Computed values

Within r²SCAN, orthorhombic Hf$_2$NbFe (space group Amm2) is found to have a crystal density of 11.36 g cm⁻³, an energy above the convex hull of competing phases of 71 meV per atom, an atomisation energy per atom of 5.98 eV/atom and a D(E$_F$) of 0.82 per eV per atom.
Within r²SCAN, inverse Heusler Ti$_2$FeAl is found to have a crystal density of 4.98 g cm⁻³, an energy above the convex hull of competing phases of 130 meV per atom, an atomisation energy per atom of 4.61 eV/atom and a D(E$_F$) of 0.93 per eV per atom.
Within r2SCAN+rVV10, IrI2Br2 (space group Immm) is found to have a crystal density of 6.15 g cm⁻³, an energy above the convex hull of competing phases of 98 meV per atom, an atomisation energy per atom of 2.86 eV/atom and a D(E$_F$) of 0.27 per eV per atom.
Within r2SCAN+rVV10, monoclinic HfGeAs$_2$ (space group P2$_1$/m) is found to have a crystal density of 8.91 g cm⁻³, an energy above the convex hull of competing phases of 121 meV per atom, an atomisation energy per atom of 4.75 eV/atom and a D(E$_F$) of 0.17 per eV per atom.